- BaAl2S4 (space group I422): PBEsol average volume per atom 24.8 Å3/atom
- Sc2TaRu3Si3 (space group Amm2): PET-MAD-S 1.6 (machine-learned potential) (remark: without LO-TO splitting) maximum zone-center phonon frequency (no LO-TO splitting) 393 1/cm
- trigonal strontium zirconium aluminum oxide (Sr3ZrAl2O9) (space group P-3m1): PBEsol average volume per atom 11.9 Å3/atom
- hexagonal tantalum aluminum boride (TaAlB4) (space group P6/mmm): HSE06 electronic density of states near the Fermi level (within about 0.2 eV) 0.111 states/eV per atom, isotropic shear modulus μ (Hill approximation) 185.5 GPa, E_Hill 442.6 GPa, elastic stiffness coefficient c11 688.9 GPa, elastic stiffness coefficient c12 116.1 GPa, elastic stiffness coefficient c13 40.73 GPa
- trigonal Nb3ZrS5Te3 (space group P3m1): LDA (remark: doubtful: it includes the strain energy of another functional's geometry) ΔE_f -0.99 eV/atom
- rhombohedral barium thallium arsenide (BaTl2As2) (space group R-3m): r2SCAN average volume per atom 32.1 Å3/atom
- triclinic indium aluminum gallium selenide (In2AlGaSe4) (space group P1), +1.6% biaxial strain in the (001) plane, other dimensions held: r2SCAN mean biaxial stress (tension positive) 0.953 GPa
- trigonal Ga3P2As (space group P3m1), +3% biaxial strain in the (0001) plane, other dimensions held: r2SCAN mean NN distance 2.405 angstrom, minimum first-shell coordination distance d_min of As 2.467 angstrom, maximum first-shell bond length around arsenic 2.471 angstrom
- rhombohedral niobium ruthenium silicide (NbRu3Si4) (space group R3): PBEsol elastic stiffness coefficient c33 410.9 GPa, elastic stiffness coefficient c44 81.34 GPa, VRH Poisson's ratio 0.302, longitudinal sound velocity v_l (polycrystalline) 6.750 km s⁻¹, S-wave velocity of the polycrystalline material 3.596 km s⁻¹, θ_D from elastic constants 502.2 K
- orthorhombic Fr2Mn2BrCl5 (space group Amm2), +1.6% uniaxial strain along [100]: PBEsol (remark: not the ground state) average volume per atom 29.5 Å3/atom
- Y3InSc4Te4 (space group I4mm): TM ΔE_f -0.81 eV/atom
- CuPd5As (space group P4/mmm): SevenNet-0 (machine-learned potential) average volume per atom 15.7 Å3/atom
- hexagonal Ti-Co compound Ti3Co (space group P6_3/mmc): TM (remark: doubtful: it includes the strain energy of another functional's geometry) ΔE_f 0.01 eV/atom
- zinc-blende SnC (space group F-43m): PBEsol mean phonon thermal conductivity κ_ph at a temperature of 300 K 155.2 W/(m·K), κ_l,avg (300 K, no isotope scattering) 315.1 W/(m·K)
- monoclinic niobium aluminum arsenide (Nb3Al5As) (space group C2): r2SCAN electronic density of states near the Fermi level (within about 0.2 eV) 0.311 states/eV per atom
- trigonal silver aluminum selenide (AgAlSe2) (space group P3m1): PET-OMAD-S (machine-learned potential) energy per atom referenced to the I-42d structure 50.63 meV per atom